Computed values

Calculations on intermetallic Mg2HfIr2Ag (space group P4/mmm, no. 123) with phonons alone in r2SCAN, at 300 K yield an electron mean free path λ at 300 K (r2SCAN) of 30.3 nm. With PBE0, of the electrons alone, at long wavelengths, we obtain for Lu2HfO5 (space group Cmcm) a birefringence magnitude of 0.049 and an index of refraction (n) of 1.846. Calculations on Hg2W3MoSe8 (mercury tungsten molybdenum selenide) (space group P-3m1, no. 164) (temperature: 600, carriers: electrons, doping: 19) with strained cells' stresses (r2SCAN+rVV10) yield a P-wave modulus M as provided to AMSET of 80 GPa. Calculations on the (0001) surface of LaWB4 (space group P6/mmm) with DFT-r2SCAN yield a workfunction of 3.00 eV.